Q: What does hybrid DFT (HSE06) give for V_{In}⁰ (next to 1 P and 3 Sb) in In2Al4PSb5 (space group P1) (supercell of 24 atoms)?
A: The calculated maximum gap around the Fermi energy is 0.580 eV and the calculated gap between the highest occupied and lowest unoccupied levels is 0.000 eV.